First-principles data

CsTl3Cl4 [Cmmm] was studied in r2SCAN+rVV10, where its Tl–Cl nearest-neighbor distance equals 3.16 Å and its Cs–Cl nearest-neighbor distance equals 3.34 Å.
Within DFT (r2SCAN), BaZrSi2O7 [P21/c, #14] is found to have a Si–O nearest-neighbor distance of 1.61 Å, a Zr–O nearest-neighbor distance of 2.03 Å and a Ba–O nearest-neighbor distance of 2.66 Å.
CaNi5Ge2 [Immm, #71] was studied in DFT (r2SCAN), where its Ni–Ge nearest-neighbor distance equals 2.29 Å and its Ca–Ge nearest-neighbor distance equals 2.93 Å.
Within DFT (r2SCAN), Ni6GeSi [P4/mmm] is found to have a nearest-neighbour Ni–Ni distance of 2.44 Å, a Ni–Si nearest-neighbor distance of 2.44 Å and a Ni–Ge nearest-neighbor distance of 2.47 Å.
NaPbMgCl6 [P-31c, #163] was studied in r2SCAN+rVV10, where its Mg–Cl nearest-neighbor distance equals 2.50 Å, its Pb–Cl nearest-neighbor distance equals 2.71 Å and its Na–Cl nearest-neighbor distance equals 2.80 Å.
Within r2SCAN+U, CrP2O7 [P-1] is found to have a P–O nearest-neighbor distance of 1.48 Å, a nearest-neighbour O–O distance of 1.49 Å and a Cr–O nearest-neighbor distance of 1.91 Å.
gamma2-CoZn13 was studied in DFT (r2SCAN), where its Co–Zn nearest-neighbor distance equals 2.49 Å and its nearest-neighbour Zn–Zn distance equals 2.51 Å.
Fe7(HPO4)4(PO4)2 [P-1, #2] was studied in r2SCAN+U, where its H–O nearest-neighbor distance equals 1.00 Å, its P–O nearest-neighbor distance equals 1.49 Å and its Fe–O nearest-neighbor distance equals 1.99 Å.
Within DFT (r2SCAN), ScMgGe [P-62m, #189] is found to have a Mg–Ge nearest-neighbor distance of 2.69 Å and a Sc–Ge nearest-neighbor distance of 2.86 Å.
Within DFT (r2SCAN), Ba3CaTi2O8 [P-3m1, #164] is found to have a Ti–O nearest-neighbor distance of 1.78 Å, a Ca–O nearest-neighbor distance of 2.30 Å and a Ba–O nearest-neighbor distance of 2.43 Å.
Within r2SCAN+rVV10, C10H14N4S2 [P21/c, #14] is found to have a C–H nearest-neighbor distance of 1.08 Å, a C–N nearest-neighbor distance of 1.36 Å and a C–S nearest-neighbor distance of 1.68 Å.
Ni8PtAs2 [Cm] was studied in DFT (r2SCAN), where its Ni–As nearest-neighbor distance equals 2.28 Å and its Ni–Pt nearest-neighbor distance equals 2.51 Å.